Simulation summary

C15H15FN4O4 in P-1; r2SCAN+rVV10; mean electron effective mass 3.20 electron masses
K4Mn3Cl10 in I4/mmm; r2SCAN+U+rVV10; mean electron effective mass 1.80 electron masses
C4CaO12Zn3 in R32; r²SCAN; mean electron effective mass 1.00 electron masses
F4InSc in C2/c; r²SCAN; mean electron effective mass 2.70 electron masses
zinc orthosilicate in I-42m; r²SCAN; mean electron effective mass 0.38 electron masses
Li2O6RuTe in Pnn2; r²SCAN; mean electron effective mass 4.30 electron masses
Br2Cs6I2S in C2/m; r2SCAN+rVV10; mean electron effective mass 0.52 electron masses
CaEu2(BO3)2 in C2/m; r²SCAN; mean electron effective mass 0.75 electron masses
F2PoRa2 in I4/mmm; r2SCAN+rVV10; mean electron effective mass 0.21 electron masses
CaCrF7Sr in Pnma; r2SCAN+U; mean electron effective mass 9.40 electron masses
RbNa2Ge2Br7 in Imm2; r2SCAN+rVV10; mean electron effective mass 0.22 electron masses
As2O7Si2 in P-1; r2SCAN+rVV10; mean electron effective mass 1.80 electron masses
Na3Sc(PO4)2 in C2/m; r²SCAN; mean electron effective mass 4.10 electron masses
Cs2Pa3IrO12 in C2/m; r²SCAN; mean electron effective mass 4.90 electron masses
Fe3Li3O8 in C2/m; r2SCAN+U; mean electron effective mass 1.10 electron masses
Br6Cs3NaRb2 in C2/m; r2SCAN+rVV10; mean electron effective mass 0.39 electron masses
Cr2O13Ti5 in P-1; r2SCAN+U; mean electron effective mass 2.00 electron masses
K2Sn(NH2)6 in R-3; r²SCAN; mean electron effective mass 0.46 electron masses
NaAg2Br2Cl in Cmc21; r2SCAN+rVV10; mean electron effective mass 0.35 electron masses
C8H7NS in P2_1; r2SCAN+rVV10; mean electron effective mass 2.50 electron masses
BNa3O8P2 in C2/c; r²SCAN; mean electron effective mass 0.56 electron masses
monocalcium gallate in Pna2_1; r²SCAN; mean electron effective mass 0.38 electron masses
C12H17Cl3N2Pd in P-1; r2SCAN+rVV10; mean electron effective mass 12.00 electron masses
Se3SnTi in Pnma; r2SCAN+rVV10; mean electron effective mass 0.97 electron masses